DFT results

r²SCAN+D3(BJ)-ATM+SOC predicts that BiSbS2F2 [Pmn21, #31] (remark: doubtful: the cell and its end members may not have kept one structure) has an enthalpy of mixing ΔH_mix from the Pnma end members BiSF and SbSF of 5.397 meV per atom.